Computed values

We ran r2SCAN meta-GGA on Ti2Ge3Si (space group C2221, no. 20) and found that its mass per unit volume is 6.16 g/cm^3, its formation energy ΔEcp relative to the most competing phases is 77 meV atom⁻¹, its crystal binding energy relative to isolated atoms is 4.69 eV per atom and its DOS at the Fermi level is 0.35 per eV per atom.